DFT results

LAK on r2SCAN geometries run on amorphous InGaZnO4, Zn atom (bonded to 5 O; to 4 O without the defect; 3.35 Å from the defect) at interstitial H (charge -1; as H on metal; nearest metals In at 1.9 Å, Ga at 2.0 Å, Zn at 2.6 Å, Ga at 3.1 Å and Zn at 3.4 Å) (remark: such values missed their lab check; a learned potential made the glass; usually not the lowest form at this charge) finished: ⁶⁷Zn C_Q = -28.7 MHz